vdW-DF2 predicts that tetragonal CaMg₂BN₃ [No. 139] has a hole eff. mass (directional harmonic avg.) of 1.009 m₀.
PBEsol gives Ti2Pd2Co2ZnAl [P-4m2] a density of states N(E) averaged over approximately EF ± 0.2 eV of 0.481 states/eV per atom, an isotropic shear modulus μ (Hill approximation) of 64.64 GPa, an isotropic Young's modulus in the Voigt–Reuss–Hill (VRH) scheme of 173.8 GPa, an elastic tensor component C11 of 219.4 GPa, an elastic tensor component C12 of 174.1 GPa and an elastic tensor component C13 of 161.6 GPa.
LAK predicts that orthorhombic Co₅PtAl₆ [No. 65] (remark: doubtful: it includes the strain energy of another functional's geometry) has a formation energy of -0.54 eV/atom.
PBEsol predicts that orthorhombic scandium(III) selenide [No. 70] ((001) in-plane biaxial strain of -1%) has an E_strain of 1.914 meV/atom and an average in-plane stress (σxx + σyy)/2 (tensile > 0) of -1.162 GPa.